First-principles data

Formula; Space group; Method; Remark; Mean electron mass [m_e]
monoclinic La3Nb2O14Y3; C2; WC; doubtful; 1.59